ZnAgIn (P4/nmm) by PBEsol (remark: without LO-TO splitting) -> top zone-centre optical mode 180 cm^-1
Ga5AlN2P4 (P3m1), under biaxial strain of +0.8% in the (11-20) plane by PBEsol -> min. optical phonon freq. at Γ (imag. as negative) 49.65 cm^-1
MgTlBiCl6 (P312), under biaxial strain of +2.4% in the (11-20) plane by PBEsol -> low-frequency dielectric constant 12
Ge8SiC (Imm2), under biaxial strain of -3.6% in the (001) plane by PBEsol -> min. optical phonon freq. at Γ (imag. as negative) 53.61 cm^-1